{"compound": "GaMoO4F", "space_group": "P4/nmm, tetragonal", "system": "pressure: 8 GPa", "method": "SevenNet-0 (machine-learned potential)", "volume [Å³/atom]": 13}
{"compound": "RbNaTeBr4Cl2", "space_group": "C2, monoclinic", "method": "LDA", "formation energy [eV/atom]": -1.3}
{"compound": "Ba2LaTaO6 (barium lanthanum tantalum oxide)", "space_group": "R-3, rhombohedral", "system": "+2.4% isotropic strain within the (10-10) plane", "method": "PBEsol", "calculated band gap [eV]": 3.5}
{"compound": "Ti2VAg intermetallic", "space_group": "P42/mmc, tetragonal", "method": "PET-MAD-S 1.6 (machine-learned potential)", "remark": "without LO-TO splitting", "highest zone-center phonon frequency [cm-1]": 307}
{"compound": "GaAsO4", "space_group": "I-4, tetragonal", "method": "HSE06", "density [g/cm³]": 3.420, "mean distance to the nearest neighbour [Å]": 1.708, "lattice constant a [Å]": 5.156, "lattice constant c [Å]": 7.620, "mean distance from the Ga site to its 4 nearest neighbours [Å]": 1.829, "measured": "GaAsO4 (hexagonal, P3121): density = 4.2 g/cm³"}
{"compound": "PbCdSTe", "space_group": "Cm, monoclinic", "system": "with the lattice vectors of PbGeSTe", "method": "r2SCAN", "remark": "without LO-TO splitting", "highest zone-center phonon frequency [cm-1]": 247}
{"compound": "PdPtTe2 (palladium platinum telluride)", "space_group": "Pmmm, orthorhombic", "method": "PBEsol", "calculated band gap [eV]": 0.0}
{"compound": "LiFeF6 (lithium iron fluoride)", "space_group": "P312, trigonal", "system": "with the lattice vectors of LiRuF6", "method": "BLYP", "net magnetic moment [μB/atom]": 0.4}